Calculated properties

[HSE06] HfWSi [Pnma]: mean density of states in a window of roughly ±0.4 eV centred on E_F = 0.315 states/eV per atom
[PBEsol] Ru3AgNi2 [P3m1]: net spin moment = 0.10 μB per atom
[PBEsol] Hf2Mn3Ga [R-3m], (0001) in-plane biaxial strain of +1%, no out-of-plane cell relaxation: mean density of states in a window of roughly ±0.2 eV centred on E_F = 1.009 states/eV per atom, strain-induced change in total energy = 4.214 meV per atom, mean in-plane stress σ_∥ (positive = tensile) = 4.620 GPa
[HSE06] ordered W0.5Mo0.5Pt2 [P4/mmm], +2.4% axial strain along [001] at fixed cross-section: lowest zone-centre optic mode frequency (negative when imaginary) = 39.41 cm⁻¹
[r2SCAN-L] MgCdZnO3 [P3m1], +1.5% axial strain along [1-100] at fixed cross-section: strain-induced change in total energy = 1.308 meV per atom, σ_uniaxial (tensile > 0) = 2.464 GPa
[PBEsol] Ni3PtAl4 [Pmmm]: lowest zone-centre optic mode frequency (negative when imaginary) = 53.42 cm⁻¹
[HSE06] WNbGeSi3 [Cm]: cell volume per atom = 14.3 A^3/atom
[r2SCAN+D3(BJ)] B3 magnesium selenide, (001) in-plane biaxial strain of +3%, no out-of-plane cell relaxation: static relative permittivity = 7.0
[rev-vdW-DF2] Ag2WSe4 [I-42m]: cell volume per atom = 27.1 A^3/atom
[optB86b-vdW] TiNbC2 [Pmm2]: cell volume per atom = 11.3 A^3/atom
[r2SCAN+rVV10] SnBiO2I [I4mm] (remark: doubtful): directionally averaged hole effective mass (harmonic mean) = 1.211 m_0
[PBEsol+DMFT] CuAl2-type Ta2Ni: highest long-lived on-site d-electron moment in the paramagnetic (PM) phase = 0.049 Bohr magnetons, max. d-shell μ_inst = 1.083 Bohr magnetons, QP mass enhancement = 1.051
[rev-vdW-DF2] Sn4CGe3 [P-4m2] (remark: without LO-TO splitting): highest optical phonon frequency at Γ = 399 cm⁻¹
[PBEsol] ordered CaMg0.5Zn0.5Ga2Al [C222]: E_f = -0.38 eV per atom
[r2SCAN] ordered AgTe0.25S1.75 [P1], (001) biaxial strain, ε = +1.2%: unit-cell edge length a = 6.577 Å, b-axis length = 6.676 Å, cell parameter along the c axis = 7.848 Å, mass per unit volume = 4.731 g/cm^3, mean distance to the closest neighbouring atom = 2.321 Å, minimum first-shell coordination distance d_min of Te = 2.344 Å
[HSE06] La2CoSn [R3m], (11-20) biaxial strain, ε = +1.6%: lowest zone-centre optic mode frequency (negative when imaginary) = 98.52 cm⁻¹
[PET-OMat-S (machine-learned potential)] Zr5Ni3 [P4/mmm]: cell volume per atom = 18.0 A^3/atom
[PBEsol] Mg3BiClI2 [Pm]: transverse wave speed c_T in a polycrystalline solid = 1.194 km/s, Θ_D (elastic) = 120.5 K
[r2SCAN] ordered CdSe0.6Te0.4 [Imm2], with the lattice vectors of Hg5Se3Te2: lowest zone-centre optic mode frequency (negative when imaginary) = 31.28 cm⁻¹
[HISS] ordered SrMg0.5Cd0.5Al4 [Immm]: calculated band gap E_g = 0.00 eV
[HSE06] Pb3ZnS2Se2 [R3m]: lowest zone-centre optic mode frequency (negative when imaginary) = -30.36 cm⁻¹
[HSE06+D3] ordered AlSI0.5Br0.5 [Cm]: unit-cell edge length a = 14.54 Å, b-axis length = 3.751 Å, cell parameter along the c axis = 6.975 Å, mass per unit volume = 2.998 g/cm^3, mean distance to the closest neighbouring atom = 2.310 Å, lattice parameter β (conventional cell) = 108.9 °
[PET-OMat-S (machine-learned potential)] TaVSi2Sb2 [P4mm]: lowest zone-centre optic mode frequency (negative when imaginary) = 115.0 cm⁻¹
[PET-OMAD-S (machine-learned potential)] cobalt carbodiimide [P63/mmc], (0001) in-plane biaxial strain of -3%, no out-of-plane cell relaxation: strain-induced change in total energy = 15.05 meV per atom, mean in-plane stress σ_∥ (positive = tensile) = -10.02 GPa